First-principles data

| Crystal | Space group | System | Functional | Remark | Result |
|---|---|---|---|---|---|
| InN2Sc | C2/m | - | PET-OMat-S (machine-learned potential) | - | bulk modulus 177 GPa |
| HZO (HfZrO4) | P-4m2 | - | DFT-PBE | - | lattice constant a 3.608 Å; lattice constant c 5.247 Å |
| (001) MoW surface | P21/m | 5.1 Å film | DFT-PBEsol | - | density of states within about 0.2 eV of the Fermi level 1.084 states/eV per atom |
| (11-20) CoFe surface | P-6m2 | 7.3 Å film | DFT-PBE | - | work function 3.41 eV |
| (110) Cu2Pt surface | Immm | 10.9 Å film | RPBE | doubtful: it includes the strain energy of another functional's geometry | surface energy 1.10 J/m² |
| Li2CaSiO4 | I-42m | neutral Ca-on-Li antisite, 32-atom cell | DFT (r2SCAN) | - | net spin moment of the cell 1 μB; largest spin moment on one atom 0.219 μB |
| Al2BGaInP5 | R3m | - | r²SCAN+rVV10 | - | computed band gap 0.36 eV |
| CrMoN4W2 | Cm | - | DFT-PBEsol | - | net moment 0.16 μB per atom |
| SiO2 | - | (001) film, about 9 Å thick, with S for the outermost O | PBE0@PBE | - | computed smallest direct gap 5.000 eV |
| Si2CGe | R3m | (11-20) surface, 3.5 Å film | PBE+D3(BJ) | - | surface energy 1.07 J/m² |
| As3Ga4Sb | P-43m | - | RPBE | doubtful: it includes the strain energy of another functional's geometry | energy of mixing from GaAs and GaSb in the F-43m structure 22.23 meV/atom |
| (010) AuCuTe surface | Cmcm | 13.3 Å film | DFT (LDA) | doubtful: it includes the strain energy of another functional's geometry | surface energy 0.50 J/m² |
| tsumoite (bismuth monotelluride) | - | substitutional In impurity at the Bi site (InBi) (site 1 of 3), 1 in 18 | DFT (LDA) | doubtful: it includes the strain energy of another functional's geometry | substitution energy 0.04 eV |
| B2NP | Cm | substitutional O impurity at the N site (ON) (site 1 of 3), 1 in 8 | DFT (r2SCAN) | doubtful: it includes the strain energy of another functional's geometry | substitution energy -1.00 eV |
| (110) tetragonal molybdenum disilicide surface | - | 9.0 Å film | DFT (LDA) | doubtful: it includes the strain energy of another functional's geometry | surface energy 2.50 J/m² |
| (001) LaIrSi-type AsBaPt surface | - | 6.7 Å film | BLYP | - | computed band gap 0.00 eV |